DFT results

| Formula | Symmetry | Case | Method | Remark | Result |
|---|---|---|---|---|---|
| NiAl (nickel monoaluminide) | #221 | suspended (111)-oriented film, 3.06 nm in thickness,, 37 atomic layers thick, Al-terminated top and bottom, current in the [10-1] direction at 300 K | r2SCAN meta-GGA | not checked against measurements | ballistic conductance per width (Fermi level shifted by -0.2 eV) 28.1 G₀/nm; ballistic conductance per width (Fermi level shifted by -0.1 eV) 26.4 G₀/nm; ballistic conductance per width (Fermi level shifted by +0.1 eV) 28.0 G₀/nm; ballistic conductance per width (Fermi level shifted by +0.2 eV) 26.7 G₀/nm |
| amorphous InGaZnO4 | - | In atom (bonded to 6 O; 2.76 Å from the defect) at interstitial H (charge -1; as a hydroxyl; nearest metals In at 2.5 Å, Ga at 2.6 Å, Ga at 2.7 Å, In at 2.8 Å and Ga at 2.9 Å) | r2SCAN meta-GGA | not checked against measurements; a learned potential made the glass; metals trap two of the electrons, and in HSE06 such forms are almost never as stable as charge +1; without the cell's charged background, about 0.2 eV higher per unit of positive charge; with the core hole its sign may differ | initial-state In 1s binding-energy shift (relative to its element's mean in the defect-free film) 0.00 eV; initial-state In 1s binding-energy shift (relative to the same atom without the defect) 0.15 eV |